Computed values

When Co2MnGa (P4/mmm, tetragonal) (starting from P4/mmm structure 1) is calculated with SevenNet-l3i5 (machine-learned potential) (remark: doubtful: it relaxed to a cell whose proportions differ from the given one's by over 8%), the bulk modulus is 179 GPa.

When FrK2AgAu2P2 (C2/m) is calculated with PET-MAD-S 1.6+D3(BJ) (machine-learned potential), the volume is 28 Å³/atom.